First-principles data

NbWMo4 (P3m1) by PET-MAD-S 1.6 (machine-learned potential) → bulk elastic modulus 178 GPa
TiNi5 (Cmmm) by HSE06 → bulk elastic modulus 209 GPa
N<sub>3</sub>ScW (Ama2, no. 40) by PBEsol → bulk elastic modulus 141 GPa
BaO<sub>6</sub>SbV (P312, no. 149) by PET-OMAD-S (machine-learned potential) → bulk elastic modulus 90 GPa
H<sub>2</sub>ILa (R-3m, no. 166) by vdW-DF-cx → bulk elastic modulus 32 GPa
Ca<sub>2</sub>Co<sub>3</sub>Cu<sub>3</sub>La<sub>3</sub>Li (C2, no. 5) by PET-OMat-S (machine-learned potential) → bulk elastic modulus 42 GPa
AsBaNa (P-6m2, no. 187) by PET-OMAD-S (machine-learned potential) → bulk elastic modulus 30 GPa
Ba<sub>2</sub>P (Pnnm, no. 58) by PET-OMat-S (machine-learned potential) → bulk elastic modulus 22 GPa
AgAl3As2Te2 (P-4m2) by PET-OMAD-S (machine-learned potential) → bulk elastic modulus 57 GPa
CRuTiW (P-6m2, no. 187) by SevenNet-l3i5 (machine-learned potential) → bulk elastic modulus 270 GPa
Pd<sub>3</sub>RhZn<sub>4</sub> (P4/mmm, no. 123) by PET-OMat-S (machine-learned potential) → bulk elastic modulus 146 GPa
BaISe (Immm, no. 71) by PET-MAD-S 1.6 (machine-learned potential) → bulk elastic modulus 18 GPa
STeTi (R-3m, no. 166) by rVV10 → bulk elastic modulus 34 GPa
Ba<sub>2</sub>In<sub>2</sub>Sr (P-3m1, no. 164) by PBEsol → bulk elastic modulus 18 GPa
BC<sub>3</sub>Nb<sub>2</sub>Ta<sub>2</sub>W<sub>4</sub> (Cm, no. 8) by PBEsol → bulk elastic modulus 282 GPa
CaSc₂AlO (#123) by SevenNet-0 (machine-learned potential) → bulk elastic modulus 87 GPa
TiTaWAl (F-43m) by HSE06 → bulk elastic modulus 195 GPa
ordered Hf<sub>1.5</sub>Zr<sub>0.5</sub>ZnN (Cm, no. 8) by PET-OMat-S (machine-learned potential) → bulk elastic modulus 131 GPa
Bi<sub>2</sub>IrLiO<sub>6</sub> (R3, no. 146) by MACE-MPA-0 (machine-learned potential) → bulk elastic modulus 39 GPa
ordered Sn<sub>2.5</sub>Ge<sub>0.5</sub>SiC (Cm, no. 8) by PET-MAD-S 1.6 (machine-learned potential) → bulk elastic modulus 76 GPa
Ge<sub>2</sub>PbSi<sub>5</sub> (Cm, no. 8) by PET-MAD-S 1.6 (machine-learned potential) → bulk elastic modulus 71 GPa
Pt5Ag3 (R-3m) by PBEsol → bulk elastic modulus 220 GPa
ordered Cs<sub>0.5</sub>Rb<sub>0.5</sub>KAuP (Pm, no. 6) by PBEsol → bulk elastic modulus 22 GPa
ordered Cd<sub>0.5</sub>Zn<sub>0.5</sub>O (P-4m2, no. 115) by LDA → bulk elastic modulus 138 GPa
ordered Cd<sub>0.5</sub>Mg<sub>0.5</sub>S<sub>0.25</sub>Te<sub>0.25</sub>Se<sub>0.5</sub> (Amm2, no. 38) by PET-MAD-S 1.6 (machine-learned potential) → bulk elastic modulus 46 GPa
C<sub>2</sub>GaTa<sub>2</sub>Zr (P6<sub>3</sub>mc, no. 186) by MACE-MPA-0 (machine-learned potential) → bulk elastic modulus 197 GPa
Al<sub>3</sub>MoTi<sub>4</sub> (I4/mmm, no. 139) by PBEsol → bulk elastic modulus 137 GPa
CaAl2La (Fm-3m) by HISS → bulk elastic modulus 47 GPa
Br<sub>2</sub>ClCs<sub>2</sub>I<sub>3</sub>S (Fmm2, no. 42) by PET-MAD-S 1.6 (machine-learned potential) → bulk elastic modulus 11 GPa
Ba<sub>3</sub>Si<sub>5</sub> (P-62m, no. 189) by PET-OMAD-S (machine-learned potential) → bulk elastic modulus 42 GPa
AgAl<sub>2</sub>Au<sub>2</sub>La (P-3m1, no. 164) by SevenNet-l3i5 (machine-learned potential) → bulk elastic modulus 78 GPa
Hf<sub>3</sub>InN (Pm-3m, no. 221) by PET-OMat-S (machine-learned potential) → bulk elastic modulus 141 GPa